compound  symmetry  system  theory  substitutional energy [eV]
BaLaPd$_{2}$Ga$_{2}$  P$\bar{3}$m1, No. 164  Pd-site Co, 1 in every 8 substituted  MACE-MPA-0 (machine-learned potential)  1.40